Simulation summary

formula & space group & system & functional & remark & result \\
\hline
Bi$_2$Sb$_2$Se$_3$Te$_3$ & R3m, rhombohedral & Br$_{\mathrm{Te}}$ (site 2 of 3), 1 out of 12 & LDA & - & calculated energy separation between the highest filled and lowest empty states 0.000 eV \\
HfPtS$_2$Se$_2$ & Pm, monoclinic & V$_{\mathrm{S}}$ (q = 0) (next to 1 Hf and 2 Pt), 24-atom host supercell & rev-vdW-DF2 & - & calculated energy separation between the highest filled and lowest empty states 0.000 eV \\
ZrTiSn$_2$S$_8$ & C2/m, monoclinic & - & PBEsol & - & calculated energy separation between the highest filled and lowest empty states 0.089 eV \\
Ge$_4$Si$_3$ & R3m, rhombohedral & V$_{\mathrm{Ge}}$ (q = 0) (site 6 of 8), 42-atom host supercell & GFN1-xTB (tight binding) & - & calculated energy separation between the highest filled and lowest empty states 0.000 eV \\
MoSnSi & P3212 & - & PW91 & - & calculated energy separation between the highest filled and lowest empty states 0.160 eV \\
WMoS$_2$Se$_2$ & P$\bar{6}$m2, hexagonal & V$_{\mathrm{Mo}}$ (q = 0), 24-atom host supercell & LDA & doubtful: the moment doesn't fit the electron count, so bands are partly filled on this k-mesh & calculated energy separation between the highest filled and lowest empty states 0.000 eV \\
CuPt-ordered In$_{0.5}$Ga$_{0.5}$Sb & R3m, rhombohedral & Sn$_{\mathrm{Ga}}$, in-plane biaxial strain of -1.5%, (0001) orientation (pseudocubic {111}), 1-in-7 substitution & r2SCAN & - & calculated energy separation between the highest filled and lowest empty states 0.000 eV \\
Cd$_2$HgS$_2$Te & P3m1, trigonal & - & WC & - & calculated energy separation between the highest filled and lowest empty states 0.000 eV \\
ordered WS$_{0.5}$Se$_{1.5}$ & P$\bar{3}$m1, trigonal & V$_{\mathrm{W}}$ (q = 0) (next to 6 Se), 36-atom host supercell & PBE & - & calculated energy separation between the highest filled and lowest empty states 0.000 eV \\
InGa$_2$N$_3$ & I$\bar{4}$m2, tetragonal & V$_{\mathrm{In}}$ (q = 0), 30-atom host supercell & HSE06@PBE & - & calculated energy separation between the highest filled and lowest empty states 0.492 eV; net spin magnetic moment per cell 3 μB; largest atomic spin magnetic moment 0.220 μB \\
Cu$_2$InAlO$_4$ & P2/m, monoclinic & As$_{\mathrm{O}}$ (next to 2 Al, 1 Cu and 1 In), 25% As substitution & LDA & - & calculated energy separation between the highest filled and lowest empty states 0.000 eV \\
Pb$_5$SnS$_4$Se$_2$ & P$\bar{1}$, triclinic & Sn$_{\mathrm{Se}}$ (q = 0), 24-atom host supercell & SCAN & - & calculated energy separation between the highest filled and lowest empty states 0.000 eV \\